Calculated properties

With r2SCAN+U, we obtain for monoclinic CaV3O8 [P2_1/m] a B_0 of 61 GPa.
Calculations on hexagonal HgNbO2 [P-6m2] with r²SCAN yield a B_0 of 92 GPa.
Calculations on YScO3 [Ibca] with r²SCAN yield a B_0 of 162 GPa.
With r²SCAN, we obtain for rhombohedral FeTiN2 [R-3m] a B_0 of 259 GPa.